Task: estimate the r2SCAN+SOC result for the (010) surface of Hf3NbCN2 (Imm2) (4.5 Å film).
Answer: density of states within about 0.2 eV of the Fermi energy 0.417 states/eV per atom

Q: What does HSE06 give for triclinic ReAgKBr3Cl3 (No. 1)?
A: The maximum spin magnetic moment on a single atom is 2.616 μ_B and the mixing enthalpy with respect to P312 KAgReCl6 and P312 KAgReBr6 is -1.493 meV/atom.

Task: estimate the PBEsol result for tetragonal FeScSi (No. 129).
Answer: density of states within about 0.4 eV of the Fermi energy 0.867 states/eV per atom

Q: What does PBEsol give for Sb substituting for Pb (site 3 of 5) in Pb5SnS2Te4 (Pm) (1 in 10)?
A: The substitution energy E_sub is 1.10 eV.

Q: What does r2SCAN give for SrNi2Zn3 (P6/mmm)?
A: The single-crystal elastic constant C33 is 159.0 GPa, the single-crystal elastic constant C44 is 48.88 GPa, the ν (Hill average) is 0.302, the aggregate compressional wave velocity VP is 4.603 km s⁻¹, the polycrystalline transverse sound velocity is 2.451 km s⁻¹ and the Debye temperature from elastic wave velocities is 321.0 K.

Task: estimate the r2SCAN+rVV10 result for the Cd_In defect (site 2 of 2) in monoclinic In4TlI5 (No. 12) (1 in every 12 substituted).
Answer: substitution energy E_sub 0.82 eV

Q: What does PBEsol give for the Ru_Fe defect (site 2 of 3) in tetragonal NiFe7 (No. 123) (1 in every 28 substituted) (remark: doubtful)?
A: The length of lattice vector a is 4.896 Å, the unit-cell edge length c is 3.464 Å, the mean distance between the dopant and its 12 nearest neighbours is 2.480 Å and the relative variation of the volume per atom is 1.028 %.

Task: estimate the r2SCAN+D3(BJ) result for vacancy-ordered double perovskite cesium tin(IV) bromide(111) surface (12.5-Å-thick slab).
Answer: VBM depth below vacuum 6.56 eV